Simulation summary

With PBEsol+D3(BJ), we obtain for Au8Al (space group I4/mmm) a theoretical VBM–CBM gap of 0.00 eV.
With HSE, we obtain for Sc2Ba2AsP (space group Imma, No. 74) a theoretical VBM–CBM gap of 0.00 eV.